DFT results

trigonal InSc2N3 (10-10) (P-3m1, No. 164), 5.6 Å slab by RPBE (remark: doubtful: it includes the strain energy of another functional's geometry) => surface energy 2.6 J/m²